First-principles data

At the PET-OMat-S+D3(BJ) (machine-learned potential) level, ordered MoSe<sub>1.5</sub>Te<sub>0.5</sub> (space group C2/m) shows a Hill-averaged shear modulus G<sub>H</sub> of 32.09 GPa, an E<sub>Hill</sub> of 80.47 GPa and a VRH Poisson's ratio of 0.254.

At the MACE-MPA-0 (machine-learned potential) level, Al4 Au4 Sr1 Y3 (space group Pm) shows a Hill-averaged shear modulus G<sub>H</sub> of 30.04 GPa, an E<sub>Hill</sub> of 78.87 GPa, a highest Γ-point phonon frequency of the simulation cell of 260.8 cm⁻¹, an excess enthalpy over a mechanical mixture of Pnma SrAuAl and Pnma YAuAl of 21.21 meV atom⁻¹, a VRH Poisson's ratio of 0.313 and a speed of sound (longitudinal, polycrystalline) of 3.725 km s⁻¹.

According to PET-MAD-S 1.6 (machine-learned potential), Ru1 Si2 Ti2 (space group P4/mbm) has a Hill-averaged shear modulus G<sub>H</sub> of 90.36 GPa, an E<sub>Hill</sub> of 226.9 GPa, an elastic stiffness coefficient c<sub>11</sub> of 271.9 GPa, an elastic stiffness coefficient c<sub>12</sub> of 108.5 GPa, an elastic stiffness coefficient c<sub>13</sub> of 116.8 GPa and an elastic stiffness coefficient c<sub>33</sub> of 184.7 GPa.

According to MACE-MPA-0 (machine-learned potential), Ba6 Pd2 Zn1 (space group P-31m) has a Hill-averaged shear modulus G<sub>H</sub> of 6.89 GPa, an E<sub>Hill</sub> of 17.79 GPa, an elastic stiffness coefficient c<sub>11</sub> of 25.18 GPa, an elastic stiffness coefficient c<sub>12</sub> of 10.92 GPa, an elastic stiffness coefficient c<sub>13</sub> of 9.14 GPa and an elastic stiffness coefficient c<sub>33</sub> of 20.38 GPa.